Calculated properties

With r²SCAN+rVV10, we obtain for NbCsSe₃ (space group Cmc2₁, No. 36) a calculated energy band gap of 0.15 eV.